## monoclinic HfO2 [No. 14], defect pair of a lutetium-on-hafnium substitution and a niobium-on-hafnium substitution, charge -1, spin 1/2, about C1 symmetry, nucleus: Hf with 7 O at 2.04 to 2.24 Å, 3.41 Å from the atom with the most spin
r2SCAN on HSE06 geometries results
remark: hardly checked against measurements for such a metal; the isotropic part lacks core polarization
isotropic component of the ¹⁷⁷Hf hyperfine tensor: 18.3 MHz
axial part (A∥ − A_iso)/2 of the ¹⁷⁷Hf hyperfine tensor: 0.29 MHz